According to DFT-PBEsol, NbMnNi2 in I4/mmm, no. 139 has an optical reflectance for 589 nm light of 61.73 %, a real part of the complex refractive index at 589 nm of 4.275, an extinction coefficient k at 589 nm of 4.105, a real part of the complex refractive index at 193 nm of 0.906 and an extinction coefficient k at 193 nm of 2.438.

According to r2SCAN+D3(BJ), CsKGa2Pb2 in P4mm (remark: doubtful: it includes the strain energy of another functional's geometry) has a formation energy of -0.18 eV atom⁻¹.

According to DFT (r2SCAN), MgVIrZn in F-43m has a formation energy of -0.32 eV atom⁻¹.

At the PET-MAD-S 1.6 (machine-learned potential) level, La2ZnCdSi2 in Pc, no. 7 (superlattice period 2 + 2) shows a G_VRH of 33.34 GPa, an isotropic Young's modulus in the Voigt–Reuss–Hill (VRH) scheme of 85.57 GPa, an isotropic Poisson ratio (VRH) of 0.283, a longitudinal sound velocity v_l (polycrystalline) of 4.314 km s⁻¹, a transverse elastic wave velocity in the polycrystal of 2.372 km s⁻¹ and a θ_D from the mean sound velocity of 273.2 K.

At the OFR2 level, Nb3V3Ru2 in C2/m, no. 12 (superlattice period 2 + 2) shows a N(E) within ~0.4 eV of E_F of 0.718 states/eV per atom.

According to DFT (r2SCAN), ScNiZn in Imma has a mass density of 6.274 g/cm3, an average nearest-neighbor distance ⟨d_NN⟩ of 2.626 Å, a lattice parameter a of 5.021 Å, a unit-cell parameter b of 5.097 Å, a c-axis lattice parameter of 6.992 Å and an average nearest-neighbor distance around Ni (CN = 12) of 2.725 Å.

At the PBEsol+DMFT level, NiO (nickel(II) oxide) in P42/mmc, no. 131 shows a calculated E_gap of 1.31 eV. When NiO (phase not stated) is measured, the band gap is 3.7 eV (from high-temperature measurements, conductivity and photoconductivity).

According to MACE-MPA-0 (machine-learned potential), Ti6SnPb in F4132, no. 210 (superlattice period 2 + 2) has a G_VRH of 39.66 GPa, an isotropic Young's modulus in the Voigt–Reuss–Hill (VRH) scheme of 106.1 GPa, an isotropic Poisson ratio (VRH) of 0.338, a longitudinal sound velocity v_l (polycrystalline) of 4.816 km s⁻¹, a transverse elastic wave velocity in the polycrystal of 2.382 km s⁻¹ and a θ_D from the mean sound velocity of 302.6 K.

According to DFT-PBEsol, ZrNb2Cd in P42/mmc, no. 131 has a bulk modulus K of 143 GPa.

According to hybrid DFT (HSE06), Sc4Mn2Fe2Si3Ge in Pm, no. 6 (superlattice period 4 + 4) has a N(E) within ~0.4 eV of E_F of 0.370 states/eV per atom, a spin polarization near the Fermi level of -42.28 % and a largest atomic spin magnetic moment of 4.018 μ_B.

According to rigid-ion Morse (force field), MgZnO2 in P3m1, no. 156 (superlattice period 2 + 2) has a volume per atom of 11.8 A^3/atom.

At the PET-OMat-S (machine-learned potential) level, PbMgSnSe3 in P3m1, no. 156 shows a formation energy of -0.71 eV atom⁻¹.

According to MVS, HfZrAg2Sn4 in P4mm, no. 99 has a N(E) within ~0.4 eV of E_F of 0.402 states/eV per atom.

According to DFT (r2SCAN), CVMo in P3m1 (1 + 1 superlattice) has a calculated E_gap of 0.00 eV. Experimentally, CVMo (hexagonal) has a band gap of 0 eV (a metal, no gap).

At the DFT (r2SCAN) level, Ta3Ag in P4/mmm, no. 123 shows a volume per atom of 17.9 A^3/atom.

According to DFT-PBEsol, SrCaAg2AsP in P3m1, no. 156 (superlattice period 1 + 1) has a θ_D from the mean sound velocity of 297.5 K.